First-principles data

Task: estimate the HSE06 result for carbon on the oxygen site with added hydrogen near the interface of a-HfO2 on a-InGa3Zn2O8 (1.9 Å into the a-InGa3Zn2O8 from interface 1) (remark: one site in one model; shallow levels aren't counted; the passivant doesn't stay bonded at the defect; includes a wider rearrangement of the stack; its depth differs with its charge).
Answer: q(EF = E_VBM), a-InGa3Zn2O8 7 e and thermodynamically stable charge state for EF at the a-InGa3Zn2O8 CBM 5 e

Task: estimate the HISS result for zinc substituting for aluminum near the interface of amorphous Al2O3 on amorphous InGa3Zn2O8 (layer: amorphous InGa3Zn2O8, distance from interface 1: 0.2 Å, bonded atoms: 5 O) (remark: one site in one model; shallow levels aren't counted).
Answer: q(EF = E_VBM), a-InGa3Zn2O8 1 e and thermodynamically stable charge state for EF at the a-InGa3Zn2O8 CBM -1 e